DFT-HSE06 predicts that Mg3TeS2 (Cmc21, orthorhombic) has a calculated direct gap Eg^dir of 3.76 eV and a calculated electronic band gap Eg with SOC included of 3.63 eV.
DFT-r2SCAN gives a (10-10)-oriented surface of hexagonal Mn3Sn (P63/mmc, hexagonal) a surface energy γ of 1.04 J m-2.
DFT-r2SCAN predicts that Co2Ti3N3 (I4/mmm) has a maximum local magnetic moment of 1.78 μB, a magnetic polarization J of 0.49 T, an absolute DOS spin polarization at EF of 15 % and an energy change from FM to the most stable non-FM ordering of 8 meV per magnetic atom.
DFT-r2SCAN gives BaAg3P (P3m1) a ρ of 7.06 g cm⁻³, an energy above the lowest-energy combination of other phases of 97 meV atom⁻¹, a cohesive energy of 3.24 eV per atom and a density of states at the Fermi level of 0.11 per eV per atom.